Computed values

## monoclinic Pb2TeS5 (C2/c, no. 15)
DFT (PBEsol) results
average distance from the S site to the atoms in its nearest-neighbour shell: 2.408 Å

## monoclinic antimony sulfide (Sb2S3) (C2/m, no. 12)
PBE+D3(BJ) results
average distance from the S site to the atoms in its nearest-neighbour shell: 2.728 Å